{"formula": "In2SiZr3", "sg": "P4/mmm", "xc": "r²SCAN+SOC", "V/N [A^3/atom]": 20.5}
{"formula": "CdHgSeTe", "sg": "Pm", "case": "+1.6% uniaxial strain along [001]", "xc": "Stillinger-Weber (force field)", "V/N [A^3/atom]": 31.0}